Crystal, System, Theory, Remark, Quadrupole coupling C_Q of ⁷¹Ga [MHz]
amorphous phase of InGaZnO4 (270 K/ps quench), "Ga atom (bonded to 5 O at 1.92 to 1.98 Å), undefected host, quenched structure no. 7", LAK on r2SCAN geometries, such values missed their lab check; a learned potential made the glass, 13.3